## SrCo2N2 in I4/mcm
r2SCAN+rVV10 results
E_f: -0.4 eV atom⁻¹

## wurtzite zinc oxide, tellurium-for-oxygen substitution, 1 in 24
HSE06 results
substitutional energy: 4.4 eV

## Sn3CuO4, fluorine-for-oxygen substitution (next to 4 Sn) in a sheet, 1 in 16
HISS results
remark: doubtful
work function: 4.8 eV

## MgCd4Zn3O8 in P3m1, neutral Zn vacancy (site 1 of 3), 48-atom cell
HISS results
remark: doubtful: the cell's symmetry or starting geometry may have kept it from a lower structure
calculated widest DOS gap near the Fermi level E_F: 1.391 eV
calculated ε(lowest unoccupied) − ε(highest occupied): 0.000 eV

## Cu2HfS2Se in C2/m, (001) surface, 19.9 Å film
HSE06 results
E_vac − E_CBM: 3.5 eV

## CuAg2InTiSe4 in P-42m
LDA results
remark: doubtful
harmonic mean of the directional hole effective masses: 1.234 m_e

## (110) CrNi5Zn4 surface in P4/mmm, 7.3 Å film
HSEsol results
work function: 4.6 eV

## Nb4Mo3Cr in P4/mmm, (110) surface, 9.0 Å film
PBEsol results
work function: 4.5 eV

## (001) V2Mo2C3 surface in C2/m, 10.2 Å film
mBEEF results
D(E) averaged from about 0.2 eV below to about 0.2 eV above E_F: 0.565 states/eV per atom

## SrP3 in C2/m, tin-for-phosphorus substitution (site 2 of 4), 1 in 24
MACE-MPA-0+D3(BJ) (machine-learned potential) results
substitutional energy: 0.5 eV

## Zn3N2 (zinc nitride) in Ia-3, arsenic-for-nitrogen substitution (site 2 of 2), 1 in 16
r2SCAN results
lattice parameter along the a axis: 9.851 Å
mean distance between the dopant and its 6 nearest neighbours: 2.406 Å
per-atom volume change ΔV/V_0: 4.229 %

## AgBO2 (silver metaborate) in C2/m, neutral silver interstitial, 32-atom cell, from the pure elements
HSE06 results
remark: doubtful: it includes the strain energy of another functional's geometry
formation energy E_f: 2.9 eV

## HfVAu4 in P4/mmm
PET-OMat-S (machine-learned potential) results
E_f: -0.3 eV atom⁻¹

## RbK2P in Fm-3m, Bi substituting for P, 1 in 8
PET-OMat-S (machine-learned potential) results
substitutional energy: -0.5 eV

## TaNb4 in I4/m, scandium-for-tantalum substitution, 1 in 5
SG4 results
D(E) averaged from about 0.4 eV below to about 0.4 eV above E_F: 1.409 states/eV per atom

## (11-20) CdIn4P4Se surface in R3m, 6.3 Å film
PBEsol results
calculated band gap: 0.7 eV